DFT results

According to PET-OMAD-S (machine-learned potential), NbMoB₄ (space group #71) has a volume of 8.9 A^3/atom.

According to DFT-r2SCAN, Ca₃S₂Se (space group #187) has a volume of 24.4 A^3/atom.